At the r2SCAN+U level, RuCr3Sr8O16 in I422 shows a hole effective density of states (Nv) at room temperature of 6.8e+19 per cm³, an energy offset ΔE to the next same-spin valence band of 0.17 eV and an absolute VBM↑–VBM↓ separation of 0.23 eV.

According to r²SCAN, NpCo2Ag2S6 in C2/m has a hole effective density of states (Nv) at room temperature of 5.1e+19 per cm³, an energy offset ΔE to the next same-spin valence band of 0.44 eV and an absolute VBM↑–VBM↓ separation of 0.47 eV.

At the r2SCAN+rVV10 level, CuSO4·5H2O in P-1 shows a hole effective density of states (Nv) at room temperature of 9.6e+20 per cm³, an energy offset ΔE to the next same-spin valence band of 0.24 eV and an absolute VBM↑–VBM↓ separation of 0.54 eV.

At the r2SCAN+rVV10 level, PuNpKCl6 in P-31c shows a hole effective density of states (Nv) at room temperature of 9.5e+20 per cm³ and an energy offset ΔE to the next same-spin valence band of 0.00 eV.

At the r2SCAN+rVV10 level, UCr2Rb2Te6 in C2/m shows a hole effective density of states (Nv) at room temperature of 7e+19 per cm³, an energy offset ΔE to the next same-spin valence band of 0.13 eV and an absolute VBM↑–VBM↓ separation of 0.10 eV.

At the r²SCAN level, CrLuOS2 in C2/m shows a hole effective density of states (Nv) at room temperature of 9e+18 per cm³, an energy offset ΔE to the next same-spin valence band of 0.61 eV and an absolute VBM↑–VBM↓ separation of 0.04 eV.

At the r2SCAN+U level, NiCO4 in P21 shows a hole effective density of states (Nv) at room temperature of 1.3e+21 per cm³, an energy offset ΔE to the next same-spin valence band of 0.00 eV and an absolute VBM↑–VBM↓ separation of 0.01 eV.

According to r²SCAN, PuAc2Ba3N6 in C2/m has a hole effective density of states (Nv) at room temperature of 2e+19 per cm³, an energy offset ΔE to the next same-spin valence band of 0.39 eV and an absolute VBM↑–VBM↓ separation of 0.40 eV.

At the r2SCAN+rVV10 level, KPb2NpBr8 in P2/m shows a hole effective density of states (Nv) at room temperature of 6.7e+20 per cm³, an energy offset ΔE to the next same-spin valence band of 0.05 eV and an absolute VBM↑–VBM↓ separation of 1.38 eV.

At the r²SCAN level, Ba2PuHfN4 in P4mm shows a hole effective density of states (Nv) at room temperature of 2.5e+20 per cm³, an energy offset ΔE to the next same-spin valence band of 0.58 eV and an absolute VBM↑–VBM↓ separation of 1.06 eV.

At the r2SCAN+rVV10 level, NpBi2Tl2S6 in C2/m shows a hole effective density of states (Nv) at room temperature of 6.4e+19 per cm³, an energy offset ΔE to the next same-spin valence band of 0.10 eV and an absolute VBM↑–VBM↓ separation of 0.32 eV.

According to r²SCAN, NpEu6O12 in R-3 has a hole effective density of states (Nv) at room temperature of 7.1e+20 per cm³, an energy offset ΔE to the next same-spin valence band of 0.00 eV and an absolute VBM↑–VBM↓ separation of 1.16 eV.

According to r2SCAN+U, PdNiNaO4 in Imma has a hole effective density of states (Nv) at room temperature of 1.7e+20 per cm³, an energy offset ΔE to the next same-spin valence band of 0.00 eV and an absolute VBM↑–VBM↓ separation of 0.52 eV.

At the r2SCAN+U level, V4OF11 in P-1 shows a hole effective density of states (Nv) at room temperature of 2.1e+20 per cm³ and an energy offset ΔE to the next same-spin valence band of 0.06 eV.

According to r2SCAN+U, PaMnRbO5 in Cc has a hole effective density of states (Nv) at room temperature of 3.1e+20 per cm³, an energy offset ΔE to the next same-spin valence band of 0.15 eV and an absolute VBM↑–VBM↓ separation of 1.15 eV.

At the r2SCAN+rVV10 level, Np3ScRb4S8 in R-3m shows a hole effective density of states (Nv) at room temperature of 5.6e+19 per cm³, an energy offset ΔE to the next same-spin valence band of 0.00 eV and an absolute VBM↑–VBM↓ separation of 2.18 eV.